Computed values

Q: What does PET-MAD-S 1.6 (machine-learned potential) give for a neutral La vacancy (15-fold site) in La2AlSi (space group Pmc21) (32-atom cell, from the pure elements)?
A: The formation energy is 2.66 eV.

Q: What does r2SCAN+SOC give for Hf₆FeGe₂ (space group P31m, no. 157)?
A: The density of states within about 0.4 eV of the Fermi level is 0.911 states/eV per atom.